Cu2Zn3 in Imma, orthorhombic was studied in r²SCAN, where its volume equals 13.6 Å³/atom.
Within r2SCAN+rVV10, Rb2GeOSe2 in C2/m, monoclinic is found to have a volume of 29.9 Å³/atom.
MgAu3In in P21/m, monoclinic was studied in r²SCAN, where its volume equals 20.3 Å³/atom.
MnInIBr2 in P21/m, monoclinic was studied in r2SCAN+U+rVV10, where its volume equals 34.7 Å³/atom.
CaCuAu11 in C2/m was studied in r²SCAN, where its volume equals 18.6 Å³/atom.
Gd(NH3)Br3 in P-1, triclinic was studied in r2SCAN+rVV10, where its volume equals 21.2 Å³/atom.
Within r2SCAN+U+rVV10, double perovskite Cs2AgCrBr6 is found to have a volume of 30.5 Å³/atom.
Y2Mg3Cu4 in C2/m, monoclinic was studied in r²SCAN, where its volume equals 19.1 Å³/atom.
NaAg2BiO4 in P4/nmm was studied in r²SCAN, where its volume equals 15.4 Å³/atom.
GaCr2O6 in P42/mnm, tetragonal was studied in r2SCAN+U, where its volume equals 9.6 Å³/atom.
FrZnAmSe3 in Cmcm was studied in r2SCAN+rVV10, where its volume equals 31.4 Å³/atom.
Within r2SCAN+rVV10, Tl3La2AcSe6 in C2/m, monoclinic is found to have a volume of 32.4 Å³/atom.
Within r²SCAN, Fe2CrAl in P4/mmm, tetragonal is found to have a volume of 12.0 Å³/atom.
Within r2SCAN+rVV10, AuMo6Te6 in C2 is found to have a volume of 25.1 Å³/atom.
Rb2CuMgF6 in Pmmm, orthorhombic was studied in r2SCAN+U, where its volume equals 13.5 Å³/atom.
RhZnSn4 in I4/mcm was studied in r²SCAN, where its volume equals 21.6 Å³/atom.